At the SevenNet-0 (machine-learned potential) level, MgZnGaAl3O8 [R3m] shows a shear modulus (Hill average) of 82.90 GPa, a Young's modulus (Hill average) of 215.3 GPa, a highest zone-centre vibration of the computed cell of 712.8 cm⁻¹ and an energy of mixing from Zn2GaAl3O8 and Mg2GaAl3O8 in the R-3m structure of -1.986 meV/atom.